Relaxed structures from a DFT study of these cases:
- H2 adsorbed on a full inhibitor layer of butyl(dimethylamino)dimethylsilane (bound by SiMe2(nBu)(NMe2) + H* → SiC6H15* + C2H7N; 2.7 per nm²) on amorphous Al2O3 with 7.2 OH per nm²
- the reaction C6H15OSi* + H2 → C6H16OSi + H* at a full inhibitor layer of butyl(dimethylamino)dimethylsilane (bound by SiMe2(nBu)(NMe2) + H* → SiC6H15* + C2H7N; 2.7 per nm²) on amorphous Al2O3 with 7.2 OH per nm²
- the reaction C6H15Si* + H2 → C6H16Si + H* at a full inhibitor layer of butyl(dimethylamino)dimethylsilane (bound by SiMe2(nBu)(NMe2) + H* → SiC6H15* + C2H7N; 2.7 per nm²) on amorphous Al2O3 with 7.2 OH per nm²

They can include metastable forms and reference structures, such as a clean host or a free molecule. Learned potentials proposed many of the starting structures, and made any amorphous part.

A slab (Al36C18H58O61Si3), relaxed in r2SCAN+rVV10 with the first 52 atoms held:
176
Lattice="10.3634 0 0 -0.0736 10.699 0 0 0 32.5" pbc="T T F"
H 0.559 4.656 6
H 9.607 0.713 6.199
H 5.632 10.403 6.731
O 0.467 5.129 6.829
O 9.748 10.666 6.761
H 9.216 6.821 7.071
O 5.081 10.394 7.52
H 5.85 3.325 7.611
H 1.074 0.032 7.696
O 8.667 6.339 7.703
O 9.895 2.857 7.856
O 7.309 9.059 7.923
O 7.394 1.112 8.008
O 5.21 2.731 8.013
O 2.407 3.369 8.13
Al 9.449 4.684 8.081
Al 1.776 5.05 8.104
O 2.843 6.349 8.106
Al 8.641 10.293 8.097
O 1.708 0.529 8.281
Al 1.059 2.227 8.485
Al 5.694 1.061 8.626
O 7.882 4.029 8.639
O 9.609 8.793 8.656
Al 8.473 2.212 8.85
Al 5.698 9.097 8.78
Al 8.071 7.672 8.858
O 3.776 9.044 9.201
Al 3.864 3.176 9.336
O 0.419 4.942 9.326
O 9.387 0.712 9.424
Al 3.141 7.388 9.432
O 4.031 1.361 9.509
O 6.329 7.542 9.528
Al 2.936 10.63 9.5
O 5.972 10.427 9.972
Al 6.879 4.149 10.114
O 0.801 2.328 10.245
O 5.134 4.168 10.174
Al 10.305 8.272 10.16
O 1.593 7.613 10.329
O 9.011 7.104 10.36
O 7.605 2.534 10.503
O 2.728 4.054 10.619
Al 0.226 0.58 10.739
O 4.096 6.629 10.674
Al 0.954 4.024 10.781
O 1.936 10.629 10.955
O 7.274 5.504 11.122
Al 5.875 6.843 11.183
O 9.971 9.604 11.252
Al 4.009 4.947 11.604
Al 5.887 10.117 11.639
Al 8.89 5.932 11.699
O 10.054 4.547 11.953
Al 8.012 1.815 12.089
Al 1.99 7.276 12.087
O 9.739 1.317 12.224
O 6.38 8.449 12.187
O 4.389 10.529 12.495
O 6.883 0.55 12.582
O 2.474 5.657 12.563
O 5.235 5.969 12.618
O 4.528 3.559 12.747
O 0.27 7.434 12.673
Al 2.552 10.39 12.692
Al 10.09 9.133 12.9
O 2.733 8.535 13.076
O 7.627 3.117 13.18
O 2.3 1.424 13.293
O 8.614 5.938 13.506
O 0.879 10.22 13.546
Al 0.398 1.199 13.729
Al 3.49 2.58 13.788
Al 6.009 3.335 13.781
Al 9.676 4.366 13.808
Al 7.067 8.511 13.868
Al 5.356 0.24 14.028
O 8.817 8.632 13.976
Al 2.264 5.37 14.309
Al 5.125 6.145 14.322
O 0.289 2.91 14.355
O 5.058 1.911 14.492
O 0.544 5.513 14.535
Al 9.96 7.044 14.458
H 1.25 3.253 14.64
O 2.611 3.735 14.725
O 6.494 7.145 14.787
O 6.61 9.987 14.792
O 6.037 4.716 14.914
O 3.496 6.577 14.87
O 3.862 10.003 14.896
O 9.417 0.907 14.974
Al 2.833 8.333 14.958
Al 7.632 5.631 15.086
O 0.982 8.03 15.197
O 8.644 4.148 15.323
Al 8.03 10.65 15.683
Al 9.147 2.523 15.848
H 3.788 10.227 15.836
O 8.848 6.745 15.94
H 2.131 0.989 16.03
H 0.901 8.168 16.151
O 7.558 1.592 16.297
H 8.544 7.577 16.35
H 1.754 1.494 16.433
O 2.919 8.519 16.72
H 6.841 1.859 16.876
H 2.164 4.033 16.892
O 8.441 9.49 16.895
H 6.038 8.243 17.121
H 4.463 3.038 17.238
O 10.066 2.632 17.296
H 2.851 5.508 17.535
H 0.441 5.699 17.591
H 5.258 6.727 17.602
H 4.863 0.199 17.682
C 2.28 4.609 17.812
H 0.974 9.751 17.832
C 5.421 7.772 17.889
H 8.116 5.135 17.95
H 0.375 0.659 18.119
H 5.075 4.454 18.092
Si 3.778 8.643 18.093
C 4.522 3.52 18.22
H 3.228 0.343 18.342
C 0.897 5.02 18.325
C 4.085 10.474 18.41
Si 8.95 9.624 18.465
C 0.308 10.329 18.48
H 7.527 3.59 18.593
Si 10.014 3.643 18.58
C 8.285 4.37 18.713
C 3.124 3.78 18.773
H 9.756 7.324 18.828
H 5.99 7.768 18.821
H 5.104 2.877 18.887
H 7.812 1.039 18.972
H 2.63 2.821 18.961
H 8.043 7.415 19.153
H 0.995 5.6 19.251
C 8.988 7.948 19.301
H 1.754 8.024 19.306
C 7.834 0.031 19.393
H 6.749 10.32 19.356
H 4.514 10.667 19.397
H 2.972 6.795 19.473
C 2.818 7.879 19.518
H 0.739 10.322 19.485
H 3.195 4.283 19.745
H 8.109 4.836 19.685
H 0.906 2.142 20.149
C -0.014 2.727 20.178
H 8.114 0.126 20.445
H 9.532 2.049 20.431
H 4.997 6.275 20.425
C 9.28 8.07 20.804
H 5.249 8.751 20.755
C 3.123 8.39 20.932
H 0.079 3.451 20.993
H 10.203 8.644 20.962
H 2.883 9.458 20.992
H 10.21 6.148 21.058
H 8.483 8.647 21.288
H 8.492 6.161 21.396
C 4.997 6.719 21.422
C 4.566 8.181 21.395
C 9.415 6.735 21.529
H 2.457 7.891 21.649
H 6.006 6.613 21.827
H 4.323 6.126 22.047
H 4.675 8.606 22.398
C 9.705 6.903 23.014
H 0.269 7.459 23.171
H 9.804 5.94 23.518
H 8.903 7.457 23.509

A slab (Al36C18H58O61Si3), relaxed in r2SCAN+rVV10 with the first 52 atoms held:
176
Lattice="10.3634 0 0 -0.0736 10.699 0 0 0 32.5" pbc="T T F"
H 0.559 4.656 6
H 9.607 0.713 6.199
H 5.632 10.403 6.731
O 0.467 5.129 6.829
O 9.748 10.666 6.761
H 9.216 6.821 7.071
O 5.081 10.394 7.52
H 5.85 3.325 7.611
H 1.074 0.032 7.696
O 8.667 6.339 7.703
O 9.895 2.857 7.856
O 7.309 9.059 7.923
O 7.394 1.112 8.008
O 5.21 2.731 8.013
O 2.407 3.369 8.13
Al 9.449 4.684 8.081
Al 1.776 5.05 8.104
O 2.843 6.349 8.106
Al 8.641 10.293 8.097
O 1.708 0.529 8.281
Al 1.059 2.227 8.485
Al 5.694 1.061 8.626
O 7.882 4.029 8.639
O 9.609 8.793 8.656
Al 8.473 2.212 8.85
Al 5.698 9.097 8.78
Al 8.071 7.672 8.858
O 3.776 9.044 9.201
Al 3.864 3.176 9.336
O 0.419 4.942 9.326
O 9.387 0.712 9.424
Al 3.141 7.388 9.432
O 4.031 1.361 9.509
O 6.329 7.542 9.528
Al 2.936 10.63 9.5
O 5.972 10.427 9.972
Al 6.879 4.149 10.114
O 0.801 2.328 10.245
O 5.134 4.168 10.174
Al 10.305 8.272 10.16
O 1.593 7.613 10.329
O 9.011 7.104 10.36
O 7.605 2.534 10.503
O 2.728 4.054 10.619
Al 0.226 0.58 10.739
O 4.096 6.629 10.674
Al 0.954 4.024 10.781
O 1.936 10.629 10.955
O 7.274 5.504 11.122
Al 5.875 6.843 11.183
O 9.971 9.604 11.252
Al 4.009 4.947 11.604
Al 5.888 10.116 11.637
Al 8.89 5.931 11.698
O 10.055 4.547 11.954
Al 8.013 1.815 12.09
Al 1.993 7.274 12.089
O 9.741 1.321 12.221
O 6.38 8.449 12.187
O 4.39 10.529 12.49
O 6.882 0.549 12.583
O 2.474 5.652 12.569
O 5.236 5.97 12.615
O 0.274 7.437 12.676
Al 2.555 10.396 12.693
O 4.512 3.569 12.762
Al 10.094 9.135 12.9
O 2.738 8.536 13.075
O 7.621 3.118 13.178
O 2.301 1.437 13.291
O 8.618 5.938 13.505
O 0.883 10.225 13.543
Al 0.398 1.202 13.728
Al 3.481 2.592 13.815
Al 6.004 3.339 13.778
Al 9.681 4.37 13.811
Al 7.07 8.513 13.866
Al 5.357 0.245 14.022
O 8.819 8.634 13.974
Al 2.269 5.363 14.317
Al 5.129 6.148 14.318
O 0.291 2.913 14.357
O 5.058 1.914 14.491
O 0.547 5.515 14.537
Al 9.966 7.048 14.459
H 1.236 3.251 14.674
O 2.618 3.74 14.788
O 6.496 7.148 14.786
O 6.605 9.986 14.791
O 6.042 4.722 14.906
O 3.499 6.576 14.866
O 3.853 10.015 14.887
O 9.399 0.911 14.95
Al 2.841 8.333 14.956
Al 7.635 5.635 15.082
O 0.99 8.034 15.201
O 8.644 4.148 15.327
Al 8.027 10.649 15.678
H 1.984 0.8 15.839
Al 9.135 2.516 15.844
H 3.78 10.252 15.823
O 8.853 6.747 15.938
H 0.906 8.168 16.155
H 1.595 1.255 16.287
O 7.556 1.586 16.304
H 8.549 7.581 16.345
O 2.951 8.504 16.717
H 6.844 1.86 16.887
H 4.933 2.867 16.942
O 8.465 9.487 16.879
H 3.845 5.117 17.126
H 6.079 8.341 17.1
O 10.082 2.57 17.273
H 2.482 3.036 17.34
H 1.268 5.229 17.421
H 4.883 0.262 17.562
H 6.038 4.055 17.657
H 5.382 6.827 17.7
C 5.106 3.507 17.815
H 1.009 9.72 17.778
H 8.49 5.215 17.93
C 5.492 7.896 17.907
C 3.932 4.457 17.997
H 0.433 0.639 18.058
Si 3.82 8.717 18.072
H 3.236 0.432 18.189
C 2.621 3.712 18.191
C 1.386 4.611 18.323
C 4.094 10.569 18.298
Si 8.997 9.625 18.441
C 0.36 10.312 18.428
Si 10.224 3.553 18.57
H 5.228 2.867 18.694
H 7.8 3.793 18.742
C 8.63 4.507 18.749
H 9.831 7.334 18.809
H 6.071 7.992 18.828
H 4.115 5.106 18.861
H 7.902 1.056 18.962
H 2.714 3.075 19.079
H 1.511 5.307 19.16
H 8.129 7.409 19.194
H 4.582 0.117 19.279
C 9.07 7.958 19.297
H 1.82 8.086 19.323
H 6.794 10.359 19.296
C 7.888 0.042 19.369
H 0.805 10.31 19.426
C 2.89 7.998 19.541
H 3.089 6.921 19.554
H 8.571 5.061 19.686
H 0.991 1.954 20.14
C 0.109 2.596 20.16
H 8.141 0.111 20.429
H 9.612 1.971 20.403
H 5.155 6.558 20.531
H 5.279 9.053 20.724
C 9.416 8.12 20.786
C 3.172 8.6 20.924
H -0.056 8.751 20.898
H 2.882 9.657 20.925
H 0.238 3.31 20.98
H 0.102 6.259 21.026
H 8.606 8.659 21.292
C 4.623 8.488 21.396
H 8.768 6.186 21.467
C 9.664 6.813 21.53
C 5.126 7.053 21.504
H 2.531 8.111 21.669
H 6.136 7.019 21.918
H 4.478 6.461 22.156
H 4.709 8.974 22.373
C 10.025 7.037 22.992
H 0.559 7.652 23.085
H 10.21 6.095 23.512
H 9.218 7.555 23.517

A slab (Al36C18H56O61Si3), relaxed in r2SCAN+rVV10 with the first 52 atoms held:
174
Lattice="10.3634 0 0 -0.0736 10.699 0 0 0 32.5" pbc="T T F"
H 0.559 4.656 6
H 9.607 0.713 6.199
H 5.632 10.403 6.731
O 0.467 5.129 6.829
O 9.748 10.666 6.761
H 9.216 6.821 7.071
O 5.081 10.394 7.52
H 5.85 3.325 7.611
H 1.074 0.032 7.696
O 8.667 6.339 7.703
O 9.895 2.857 7.856
O 7.309 9.059 7.923
O 7.394 1.112 8.008
O 5.21 2.731 8.013
O 2.407 3.369 8.13
Al 9.449 4.684 8.081
Al 1.776 5.05 8.104
O 2.843 6.349 8.106
Al 8.641 10.293 8.097
O 1.708 0.529 8.281
Al 1.059 2.227 8.485
Al 5.694 1.061 8.626
O 7.882 4.029 8.639
O 9.609 8.793 8.656
Al 8.473 2.212 8.85
Al 5.698 9.097 8.78
Al 8.071 7.672 8.858
O 3.776 9.044 9.201
Al 3.864 3.176 9.336
O 0.419 4.942 9.326
O 9.387 0.712 9.424
Al 3.141 7.388 9.432
O 4.031 1.361 9.509
O 6.329 7.542 9.528
Al 2.936 10.63 9.5
O 5.972 10.427 9.972
Al 6.879 4.149 10.114
O 0.801 2.328 10.245
O 5.134 4.168 10.174
Al 10.305 8.272 10.16
O 1.593 7.613 10.329
O 9.011 7.104 10.36
O 7.605 2.534 10.503
O 2.728 4.054 10.619
Al 0.226 0.58 10.739
O 4.096 6.629 10.674
Al 0.954 4.024 10.781
O 1.936 10.629 10.955
O 7.274 5.504 11.122
Al 5.875 6.843 11.183
O 9.971 9.604 11.252
Al 4.009 4.947 11.604
Al 5.89 10.119 11.638
Al 8.889 5.93 11.697
O 10.054 4.546 11.954
Al 8.013 1.815 12.088
Al 1.993 7.272 12.088
O 9.741 1.323 12.218
O 6.377 8.448 12.184
O 4.391 10.53 12.491
O 6.889 0.547 12.582
O 2.471 5.649 12.566
O 5.237 5.967 12.613
O 0.275 7.438 12.678
Al 2.555 10.393 12.705
O 4.511 3.567 12.762
Al 10.09 9.135 12.899
O 2.739 8.531 13.075
O 7.623 3.118 13.177
O 2.296 1.432 13.318
O 8.618 5.94 13.505
O 0.878 10.223 13.544
Al 0.394 1.203 13.722
Al 3.482 2.594 13.818
Al 6.006 3.336 13.779
Al 9.678 4.37 13.811
Al 7.066 8.51 13.861
Al 5.342 0.242 14.029
O 8.814 8.639 13.972
Al 2.267 5.36 14.314
Al 5.129 6.142 14.316
O 0.29 2.913 14.359
O 5.057 1.913 14.492
O 0.546 5.513 14.535
Al 9.967 7.047 14.46
H 1.232 3.251 14.677
O 2.619 3.74 14.791
O 6.494 7.145 14.782
O 6.591 9.979 14.788
O 6.042 4.719 14.906
O 3.499 6.57 14.857
O 3.809 10.042 14.878
O 9.405 0.913 14.951
Al 2.845 8.327 14.955
Al 7.635 5.636 15.082
O 0.996 8.029 15.208
O 8.642 4.149 15.325
Al 8.025 10.646 15.66
Al 9.127 2.517 15.846
H 3.698 10.309 15.802
O 8.853 6.75 15.935
H 0.912 8.139 16.165
O 7.544 1.581 16.279
H 8.552 7.585 16.344
O 2.996 8.474 16.71
H 6.843 1.846 16.881
H 4.979 2.832 16.941
O 8.479 9.488 16.857
H 3.879 5.074 17.092
H 6.135 8.293 17.073
O 10.041 2.579 17.29
H 2.502 2.995 17.32
H 1.3 5.191 17.364
H 5.006 0.208 17.493
H 1.087 9.681 17.64
H 6.072 4.028 17.661
H 5.429 6.795 17.704
H 0.542 0.635 17.799
C 5.139 3.477 17.811
C 5.55 7.866 17.89
C 3.959 4.424 17.97
H 8.528 5.263 17.964
Si 3.886 8.706 18.047
H 3.345 0.44 18.071
C 2.645 3.682 18.162
C 4.188 10.561 18.222
C 1.418 4.594 18.279
C 0.464 10.34 18.25
Si 9.095 9.673 18.384
Si 10.242 3.568 18.571
H 5.252 2.843 18.696
H 7.83 3.876 18.828
C 8.679 4.566 18.791
H 4.13 5.084 18.829
H 9.93 7.386 18.788
H 6.134 7.975 18.806
H 8.042 1.125 18.919
H 2.73 3.057 19.06
H 1.558 5.31 19.098
H 4.653 0.136 19.206
H 8.24 7.489 19.221
H 0.943 10.413 19.23
C 8.026 0.113 19.331
C 9.19 8.031 19.283
H 1.889 8.134 19.327
H 6.927 10.436 19.278
C 2.959 8.031 19.537
H 3.139 6.95 19.566
H 8.673 5.138 19.718
H 0.978 1.902 20.088
C 0.157 2.617 20.161
H 8.298 0.184 20.386
H 9.63 2.072 20.476
H 5.216 6.582 20.525
H 5.372 9.083 20.671
C 9.578 8.224 20.756
H 0.108 8.858 20.832
C 3.265 8.65 20.907
H 2.982 9.709 20.897
H 0.406 3.327 20.956
H 0.28 6.374 21.011
H 8.782 8.773 21.273
C 4.721 8.534 21.362
H 8.953 6.297 21.474
C 9.846 6.931 21.518
C 5.214 7.097 21.488
H 2.631 8.177 21.667
H 6.233 7.062 21.879
H 4.575 6.524 22.166
H 4.825 9.035 22.329
C 10.221 7.177 22.972
H 0.749 7.805 23.047
H 0.061 6.244 23.5
H 9.414 7.69 23.501

A slab (Al36C12H42O60Si2), relaxed in r2SCAN+rVV10 with the first 52 atoms held:
152
Lattice="10.3634 0 0 -0.0736 10.699 0 0 0 32.5" pbc="T T F"
H 0.559 4.656 6
H 9.607 0.713 6.199
H 5.632 10.403 6.731
O 0.467 5.129 6.829
O 9.748 10.666 6.761
H 9.216 6.821 7.071
O 5.081 10.394 7.52
H 5.85 3.325 7.611
H 1.074 0.032 7.696
O 8.667 6.339 7.703
O 9.895 2.857 7.856
O 7.309 9.059 7.923
O 7.394 1.112 8.008
O 5.21 2.731 8.013
O 2.407 3.369 8.13
Al 9.449 4.684 8.081
Al 1.776 5.05 8.104
O 2.843 6.349 8.106
Al 8.641 10.293 8.097
O 1.708 0.529 8.281
Al 1.059 2.227 8.485
Al 5.694 1.061 8.626
O 7.882 4.029 8.639
O 9.609 8.793 8.656
Al 8.473 2.212 8.85
Al 5.698 9.097 8.78
Al 8.071 7.672 8.858
O 3.776 9.044 9.201
Al 3.864 3.176 9.336
O 0.419 4.942 9.326
O 9.387 0.712 9.424
Al 3.141 7.388 9.432
O 4.031 1.361 9.509
O 6.329 7.542 9.528
Al 2.936 10.63 9.5
O 5.972 10.427 9.972
Al 6.879 4.149 10.114
O 0.801 2.328 10.245
O 5.134 4.168 10.174
Al 10.305 8.272 10.16
O 1.593 7.613 10.329
O 9.011 7.104 10.36
O 7.605 2.534 10.503
O 2.728 4.054 10.619
Al 0.226 0.58 10.739
O 4.096 6.629 10.674
Al 0.954 4.024 10.781
O 1.936 10.629 10.955
O 7.274 5.504 11.122
Al 5.875 6.843 11.183
O 9.971 9.604 11.252
Al 4.009 4.947 11.604
Al 5.886 10.119 11.64
Al 8.891 5.933 11.7
O 10.052 4.544 11.952
Al 8.015 1.817 12.088
Al 1.989 7.267 12.085
O 9.743 1.324 12.218
O 6.377 8.45 12.193
O 4.39 10.532 12.5
O 6.88 0.558 12.578
O 2.473 5.647 12.566
O 5.235 5.972 12.618
O 0.267 7.422 12.664
Al 2.554 10.394 12.69
O 4.514 3.566 12.761
Al 10.095 9.123 12.898
O 2.732 8.534 13.068
O 7.634 3.125 13.175
O 2.306 1.424 13.325
O 8.609 5.931 13.508
O 0.881 10.22 13.534
Al 0.401 1.199 13.719
Al 3.492 2.588 13.823
Al 6.012 3.338 13.774
Al 9.669 4.36 13.807
Al 7.065 8.507 13.876
Al 5.368 0.246 14.031
O 8.817 8.619 13.969
Al 2.263 5.353 14.313
Al 5.124 6.147 14.322
O 0.294 2.91 14.354
O 5.073 1.918 14.492
O 0.543 5.511 14.528
Al 9.953 7.036 14.459
H 1.24 3.248 14.671
O 2.616 3.733 14.788
O 6.486 7.147 14.807
O 6.628 9.993 14.786
O 6.042 4.719 14.903
O 3.486 6.569 14.865
Al 2.834 8.333 14.94
O 3.898 10.001 14.906
O 9.428 0.902 14.954
Al 7.633 5.624 15.088
O 0.967 8.04 15.194
O 8.649 4.139 15.335
Al 8.049 10.646 15.672
Al 9.17 2.511 15.851
O 8.845 6.738 15.94
H 3.859 10.134 15.863
H 0.786 8.376 16.08
O 7.587 1.58 16.303
H 8.546 7.576 16.343
H 2.976 8.548 16.551
H 6.887 1.856 16.899
O 8.507 9.472 16.856
H 5.021 2.817 17.01
H 3.93 5.059 16.999
O 10.124 2.546 17.273
H 1.326 5.168 17.289
H 2.577 2.99 17.389
H 6.125 4.049 17.643
H 0.7 0.372 17.707
C 5.189 3.521 17.833
C 4.012 4.484 17.926
H 8.55 5.191 17.932
H 1.161 9.391 17.956
C 2.707 3.742 18.177
C 1.455 4.624 18.235
C 0.505 10.183 18.331
Si 9.084 9.638 18.399
Si 10.311 3.551 18.545
H 4.185 5.211 18.727
H 5.301 2.952 18.762
H 7.893 3.779 18.784
C 8.716 4.499 18.76
H 9.66 7.277 18.767
H 8.173 1.169 18.891
H 1.563 5.385 19.018
H 2.806 3.186 19.117
H 6.945 10.559 19.218
C 8.067 0.163 19.301
H 8.014 7.579 19.285
C 9.028 7.998 19.299
H 0.869 10.435 19.329
H 8.675 5.068 19.688
H 1.081 1.904 20.05
C 0.262 2.619 20.138
H 8.31 0.215 20.364
H 9.743 2.077 20.48
C 9.518 8.136 20.748
H 0.146 8.604 20.759
H 0.532 3.334 20.922
H 10.265 6.135 20.987
H 8.86 8.82 21.297
H 8.612 6.351 21.534
C 9.6 6.824 21.521
C 10.097 7.016 22.947
H 0.729 7.467 22.956
H 10.156 6.068 23.484
H 9.431 7.676 23.508

A molecule (C6H16OSi), relaxed in r2SCAN+rVV10:
24
C6H16OSi
O -1.003 0.322 -2.85
Si -0.246 0.474 -1.381
C -0.02 2.278 -0.949
H 0.545 2.405 -0.023
H 0.519 2.799 -1.743
H -0.982 2.781 -0.815
C 1.397 -0.355 -1.659
H 2.045 -0.303 -0.783
H 1.918 0.121 -2.493
H 1.26 -1.408 -1.914
C 0.754 -1.802 1.771
C 0.399 -0.325 1.875
C -1.015 0.003 1.397
C -1.303 -0.357 -0.067
H 0.763 -2.143 0.735
H 0.031 -2.415 2.316
H 1.742 -2.002 2.189
H 1.126 0.267 1.308
H 0.498 -0.002 2.916
H -1.196 1.072 1.545
H -1.729 -0.517 2.048
H -1.255 -1.442 -0.214
H -2.342 -0.086 -0.294
H -1.905 0.637 -2.915

A slab (Al36C18H58O61Si3), relaxed in r2SCAN+rVV10 with the first 52 atoms held:
176
Lattice="10.3634 0 0 -0.0736 10.699 0 0 0 32.5" pbc="T T F"
H 0.559 4.656 6
H 9.607 0.713 6.199
H 5.632 10.403 6.731
O 0.467 5.129 6.829
O 9.748 10.666 6.761
H 9.216 6.821 7.071
O 5.081 10.394 7.52
H 5.85 3.325 7.611
H 1.074 0.032 7.696
O 8.667 6.339 7.703
O 9.895 2.857 7.856
O 7.309 9.059 7.923
O 7.394 1.112 8.008
O 5.21 2.731 8.013
O 2.407 3.369 8.13
Al 9.449 4.684 8.081
Al 1.776 5.05 8.104
O 2.843 6.349 8.106
Al 8.641 10.293 8.097
O 1.708 0.529 8.281
Al 1.059 2.227 8.485
Al 5.694 1.061 8.626
O 7.882 4.029 8.639
O 9.609 8.793 8.656
Al 8.473 2.212 8.85
Al 5.698 9.097 8.78
Al 8.071 7.672 8.858
O 3.776 9.044 9.201
Al 3.864 3.176 9.336
O 0.419 4.942 9.326
O 9.387 0.712 9.424
Al 3.141 7.388 9.432
O 4.031 1.361 9.509
O 6.329 7.542 9.528
Al 2.936 10.63 9.5
O 5.972 10.427 9.972
Al 6.879 4.149 10.114
O 0.801 2.328 10.245
O 5.134 4.168 10.174
Al 10.305 8.272 10.16
O 1.593 7.613 10.329
O 9.011 7.104 10.36
O 7.605 2.534 10.503
O 2.728 4.054 10.619
Al 0.226 0.58 10.739
O 4.096 6.629 10.674
Al 0.954 4.024 10.781
O 1.936 10.629 10.955
O 7.274 5.504 11.122
Al 5.875 6.843 11.183
O 9.971 9.604 11.252
Al 4.009 4.947 11.604
Al 5.888 10.118 11.639
Al 8.889 5.933 11.698
O 10.054 4.547 11.953
Al 8.013 1.815 12.089
Al 1.989 7.276 12.086
O 9.739 1.317 12.224
O 6.377 8.449 12.189
O 4.389 10.527 12.495
O 6.884 0.55 12.582
O 2.474 5.657 12.563
O 5.234 5.969 12.618
O 4.527 3.559 12.747
O 0.269 7.434 12.672
Al 2.552 10.391 12.691
Al 10.09 9.132 12.9
O 2.733 8.535 13.075
O 7.627 3.118 13.18
O 2.299 1.425 13.292
O 8.614 5.938 13.507
O 0.879 10.22 13.546
Al 0.397 1.198 13.73
Al 3.49 2.58 13.788
Al 6.008 3.335 13.781
Al 9.676 4.366 13.809
Al 7.067 8.512 13.868
Al 5.355 0.24 14.028
O 8.817 8.633 13.977
Al 2.264 5.37 14.309
Al 5.125 6.145 14.322
O 0.289 2.91 14.356
O 5.057 1.911 14.492
O 0.543 5.513 14.535
Al 9.959 7.044 14.459
H 1.249 3.253 14.641
O 2.61 3.735 14.726
O 6.493 7.145 14.786
O 6.609 9.988 14.792
O 6.037 4.717 14.914
O 3.495 6.578 14.869
O 3.86 10.002 14.895
O 9.416 0.908 14.974
Al 2.832 8.333 14.957
Al 7.632 5.632 15.086
O 0.981 8.03 15.197
O 8.642 4.147 15.324
Al 8.029 10.65 15.684
Al 9.149 2.524 15.85
H 3.786 10.228 15.834
O 8.848 6.744 15.942
H 2.117 0.971 16.021
H 0.901 8.168 16.151
O 7.559 1.593 16.299
H 1.757 1.484 16.429
H 8.543 7.577 16.351
O 2.918 8.52 16.719
H 6.844 1.863 16.879
H 2.156 4.038 16.892
O 8.44 9.488 16.895
H 6.04 8.248 17.118
H 4.449 3.026 17.202
O 10.069 2.631 17.296
H 2.841 5.516 17.529
H 0.436 5.699 17.626
H 5.256 6.732 17.592
H 4.859 0.206 17.677
C 2.281 4.612 17.812
H 0.971 9.741 17.838
C 5.421 7.775 17.885
H 5.081 4.452 18.024
H 8.096 5.07 17.954
H 0.373 0.654 18.105
Si 3.779 8.647 18.091
C 4.53 3.52 18.177
H 3.223 0.344 18.335
C 0.902 5.012 18.346
C 4.082 10.479 18.405
Si 8.946 9.624 18.465
C 0.305 10.327 18.478
Si 10.026 3.626 18.593
H 7.54 3.562 18.706
H 5.127 2.886 18.839
C 3.146 3.787 18.758
C 8.299 4.35 18.752
H 9.752 7.324 18.844
H 5.99 7.766 18.816
H 7.802 1.038 18.962
H 2.654 2.83 18.963
H 8.04 7.416 19.175
H 1.007 5.578 19.279
H 1.758 8.028 19.312
C 8.985 7.952 19.313
H 6.742 10.318 19.342
C 7.825 0.032 19.387
H 4.508 10.676 19.392
H 2.978 6.8 19.478
C 2.824 7.884 19.521
H 0.734 10.334 19.483
H 3.239 4.296 19.726
H 8.161 4.87 19.702
H 0.964 2.157 20.158
C 0.013 2.692 20.177
H 8.096 0.129 20.44
H 9.592 1.965 20.398
H 5.001 6.283 20.428
H 5.257 8.767 20.737
C 9.284 8.097 20.813
C 3.134 8.4 20.932
H 0.05 3.402 21.01
H 10.2 8.686 20.957
H 2.89 9.467 20.99
H 10.242 6.191 21.091
H 8.483 8.671 21.293
H 8.526 6.186 21.444
C 5.017 6.738 21.421
C 4.581 8.199 21.387
C 9.442 6.776 21.558
H 2.474 7.901 21.654
H 6.034 6.64 21.809
H 4.357 6.15 22.064
H 4.696 8.631 22.386
C 9.741 6.977 23.037
H 0.298 7.551 23.175
H 8.935 7.529 23.527
H 9.86 6.027 23.56
